Simulation summary

Calculations on WF6 on fully dehydroxylated α-quartz SiO2(0001), closed by siloxane bridges (molecular adsorbate, areal density 0.70 nm⁻²) with r²SCAN+rVV10 (remark: not checked against measurements) yield an adsorption energy (negative if bound) of -0.29 eV.